First-principles data

orthorhombic Cs$_2$SiAs$_2$ (Ibam, no. 72) was studied in r2SCAN+D4 (remark: doubtful: it includes the strain energy of another functional's geometry), where its enthalpy of formation equals -0.59 eV atom⁻¹. rhombohedral InGa$_4$NAs$_4$ (R3m, no. 160) was studied in DFT (LDA), where its enthalpy of formation equals -0.25 eV atom⁻¹. Within HISS, AgZn2GaO4 (I-42m) is found to have a calculated direct gap E$_g$,dir of 2.832 eV. trigonal SrCa$_2$Se$_3$ (P-3m1, no. 164) was studied in DFT-r2SCAN, where its average volume per atom equals 27.7 Å³/atom. monoclinic Ag$_5$Sn (C2, no. 5) (-3% (100) biaxial strain) was studied in DFT-r2SCAN, where its maximum distance from Sn to its first-shell neighbors equals 3.033 Å and its out-of-plane strain normal to (100) equals 4.094 %. orthorhombic TiAu$_5$ (Cmmm, no. 65) (under an applied pressure of 5 GPa) was studied in DFT-PBEsol, where its magnetic moment equals 0.10 μB per atom. Ca2Pt2Ga (Immm) was studied in DFT-HSE06, where its lowest zone-center optical phonon frequency (negative if imaginary) equals 96.15 cm⁻¹. InAlS2 (P-1) was studied in DFT-PBEsol, where its isotropic aggregate V$_S$ equals 1.767 km/s and its elastic Debye temperature θ$_D$ equals 205.7 K. tetragonal Nb$_3$Ru$_4$Cu (I4/mmm, no. 139) was studied in DFT-HSE06, where its lowest zone-center optical phonon frequency (negative if imaginary) equals 107.6 cm⁻¹. tetragonal HfNbPd (P4/nmm, no. 129) (same cell size and shape as HfNbAg) was studied in DFT-PBEsol, where its room-temperature resistivity equals 27.6 μΩ·cm. Within DFT (LDA), tetragonal AuCuZnAl (P4mm, no. 99) is found to have an average DOS within approximately ±0.2 eV of the Fermi level of 0.249 states/eV per atom and a Fermi-surface average of v$_F$ of 9.817 10⁵ m/s. CaYAgSe3 (Cmcm) (on the lattice of SrYAgSe3) was studied in HISS+SOC, where its calculated band-gap energy equals 2.45 eV. Within DFT-HSE06, Rb3KO2 (P-4m2) is found to have a calculated direct gap E$_g$,dir of 2.729 eV and a direction-averaged hole mass m$_h$ (harmonic mean) of 3.284 mₑ. Within r2SCAN+SOC, orthorhombic La$_2$AgSi (Pmmm, no. 47) is found to have an average DOS within approximately ±0.2 eV of the Fermi level of 0.683 states/eV per atom and a Fermi-surface average of v$_F$ of 3.622 10⁵ m/s. Within DFT-PBEsol, cubic ZrNi$_4$In (F-43m, no. 216) is found to have an average volume per atom of 13.3 Å³/atom. Within DFT-PBEsol, BeZnGe2N4 (I-4) (at 1.5 GPa) is found to have an average volume per atom of 10.1 Å³/atom.